Relaxed structures from a DFT study of these cases:
- solid Mn(C17H23)2 (C17H23 has SMILES CC(C)(C)c1c[c-](C(C)(C)C)c2ccccc12); molecular crystal
- gaseous Mn(C17H23)2 (C17H23 has SMILES CC(C)(C)c1c[c-](C(C)(C)C)c2ccccc12)

They can include metastable forms, forms that only their symmetry keeps from distorting, and reference structures, such as a clean host or a free molecule. Many lattices were held, and may come from another functional.

The crystal (Mn(C17H23)2, net moment 20 μB), relaxed in rev-vdW-DF2 with the lattice free:
{"group": "P2_1/c", "cell": {"a": 17.806, "b": 9.681, "c": 17.824, "beta": 114.75}, "sites": [["C", "4e", 0.0017, 0.7241, 0.7847], ["C", "4e", 0.0456, 0.1445, 0.939], ["C", "4e", 0.0478, 0.0061, 0.9204], ["C", "4e", 0.0533, 0.6526, 0.9341], ["C", "4e", 0.0792, 0.6915, 0.8646], ["C", "4e", 0.1121, 0.2338, 0.9494], ["C", "4e", 0.1171, 0.547, 0.4102], ["C", "4e", 0.1233, 0.5665, 0.8482], ["C", "4e", 0.1296, 0.5839, 0.1581], ["C", "4e", 0.136, 0.6829, 0.389], ["C", "4e", 0.1617, 0.0278, 0.6299], ["C", "4e", 0.163, 0.7153, 0.1656], ["C", "4e", 0.1814, 0.1857, 0.9406], ["C", "4e", 0.1854, 0.0454, 0.9198], ["C", "4e", 0.192, 0.0599, 0.1602], ["C", "4e", 0.2133, 0.6694, 0.3828], ["C", "4e", 0.23, 0.0103, 0.6122], ["C", "4e", 0.2318, 0.7378, 0.1471], ["C", "4e", 0.2464, 0.5332, 0.404], ["C", "4e", 0.2681, 0.6208, 0.1229], ["C", "4e", 0.2795, 0.5026, 0.6928], ["C", "4e", 0.2811, 0.6402, 0.6516], ["C", "4e", 0.3028, 0.1378, 0.8359], ["C", "4e", 0.3123, 0.5277, 0.7866], ["C", "4e", 0.3251, 0.0206, 0.9002], ["C", "4e", 0.3348, 0.1044, 0.1766], ["C", "4e", 0.3419, 0.6674, 0.1162], ["C", "4e", 0.35, 0.6897, 0.6363], ["C", "4e", 0.3645, 0.5097, 0.0144], ["C", "4e", 0.368, 0.5943, 0.3729], ["C", "4e", 0.3866, 0.077, 0.9846], ["C", "4e", 0.404, 0.5791, 0.1], ["C", "4e", 0.4373, 0.0337, 0.6674], ["C", "4e", 0.4772, 0.667, 0.1035], ["H", "4e", 0.0043, 0.0604, 0.087], ["H", "4e", 0.0086, 0.6859, 0.555], ["H", "4e", 0.0156, 0.7338, 0.9447], ["H", "4e", 0.0165, 0.5569, 0.9188], ["H", "4e", 0.0189, 0.7495, 0.2337], ["H", "4e", 0.0335, 0.1885, 0.2066], ["H", "4e", 0.0399, 0.1337, 0.7353], ["H", "4e", 0.0779, 0.5672, 0.175], ["H", "4e", 0.082, 0.024, 0.3313], ["H", "4e", 0.1079, 0.6348, 0.9926], ["H", "4e", 0.1087, 0.1577, 0.4645], ["H", "4e", 0.1329, 0.1297, 0.6225], ["H", "4e", 0.1362, 0.7008, 0.6871], ["H", "4e", 0.1412, 0.5861, 0.797], ["H", "4e", 0.148, 0.5069, 0.6716], ["H", "4e", 0.1671, 0.0794, 0.0931], ["H", "4e", 0.1796, 0.5391, 0.9035], ["H", "4e", 0.1941, 0.1593, 0.1913], ["H", "4e", 0.2317, 0.2431, 0.4483], ["H", "4e", 0.243, 0.7479, 0.8639], ["H", "4e", 0.2542, 0.0992, 0.5917], ["H", "4e", 0.2603, 0.1002, 0.7745], ["H", "4e", 0.2722, 0.6014, 0.7996], ["H", "4e", 0.2729, 0.2251, 0.8522], ["H", "4e", 0.3098, 0.0521, 0.5069], ["H", "4e", 0.3128, 0.1246, 0.1098], ["H", "4e", 0.3138, 0.0691, 0.3197], ["H", "4e", 0.3278, 0.633, 0.3108], ["H", "4e", 0.3326, 0.2026, 0.2068], ["H", "4e", 0.3446, 0.5879, 0.9648], ["H", "4e", 0.3591, 0.16, 0.0072], ["H", "4e", 0.3594, 0.1764, 0.8321], ["H", "4e", 0.3752, 0.5715, 0.8113], ["H", "4e", 0.3857, 0.6823, 0.4163], ["H", "4e", 0.3878, 0.1032, 0.6658], ["H", "4e", 0.3999, 0.0714, 0.201], ["H", "4e", 0.4032, 0.6265, 0.6431], ["H", "4e", 0.4072, 0.5055, 0.5316], ["H", "4e", 0.4093, 0.0596, 0.5054], ["H", "4e", 0.4249, 0.5534, 0.3708], ["H", "4e", 0.4418, 0.1195, 0.9796], ["H", "4e", 0.4565, 0.7498, 0.0566], ["H", "4e", 0.4653, 0.5138, 0.2294], ["H", "4e", 0.4783, 0.1021, 0.4088], ["H", "4e", 0.4848, 0.097, 0.6589], ["H", "4e", 0.4896, 0.2151, 0.3353], ["Mn", "4e", 0.2417, 0.6528, 0.5173]]}

A free molecule (34 C, 46 H and 1 Mn atoms, net moment 5 μB), relaxed in rev-vdW-DF2:
81
pbc="F F F"
H -3.008 3.41 3.009
H -0.78 4.506 2.884
H -3.251 0.989 2.632
H 3.433 3.149 -2.744
H 4.507 0.914 -2.93
H 1.242 3.212 2.344
H 1.038 3.366 -2.224
H 3.195 -1.149 -2.634
H -0.918 -3.337 1.05
H -2.135 -4.015 2.157
H -0.574 -3.448 2.798
H -2.765 -1.77 0.227
H -3.62 -0.694 1.355
H -3.902 -2.451 1.419
H -3.284 -2.598 3.856
H -3.024 -0.835 3.924
H -1.73 -1.938 4.441
H 2.643 1.764 3.721
H 4.19 0.905 3.493
H 2.761 0.033 4.118
H 3.134 -1.691 2.3
H 4.475 -0.751 1.607
H 3.097 -1.209 0.577
H 2.962 1.243 -0.049
H 4.29 1.623 1.073
H 2.749 2.502 1.186
H -0.943 3.141 -3.631
H -2.692 3.416 -3.414
H -2.102 1.869 -4.083
H -3.483 0.686 -2.318
H -3.174 0.985 -0.581
H -3.962 2.231 -1.58
H -1.558 2.807 0.123
H -2.354 3.963 -0.971
H -0.599 3.703 -1.073
H 2.43 -2.74 -1.418
H 1.566 -4.291 -1.543
H 1.08 -3.092 -0.316
H -1.331 -3.154 -1.169
H -0.781 -4.402 -2.311
H -1.65 -2.971 -2.915
H 0.211 -2.447 -4.521
H 1.017 -3.945 -3.976
H 1.904 -2.398 -3.983
H 0.944 -1.936 1.85
H -1.918 -0.875 -1.902
C -2.127 2.809 2.775
C -0.861 3.432 2.7
C -2.263 1.447 2.559
C 2.83 2.25 -2.596
C 3.44 0.981 -2.705
C 0.278 2.704 2.393
C -1.119 0.662 2.283
C 1.482 2.373 -2.301
C 2.702 -0.18 -2.536
C -1.36 -3.239 2.054
C -3.134 -1.676 1.261
C -2.54 -1.798 3.708
C 3.094 0.809 3.411
C 3.382 -0.884 1.592
C 3.195 1.517 0.991
C -1.892 2.661 -3.347
C -3.186 1.45 -1.582
C -1.561 3.2 -0.905
C 1.44 -3.213 -1.35
C -0.912 -3.317 -2.174
C 0.926 -2.861 -3.793
C -1.98 -1.85 2.269
C 2.693 0.438 1.967
C -1.823 2.074 -1.921
C 0.437 -2.603 -2.35
C 0.183 1.309 2.178
C 0.467 -0.961 1.932
C -0.939 -0.402 -1.957
C -0.933 -0.759 2.108
C 0.691 1.212 -2.132
C 1.314 -0.098 -2.272
C 1.178 0.289 1.909
C -0.725 1.018 -1.885
C 0.287 -1.104 -2.142
Mn 0.009 0.026 0
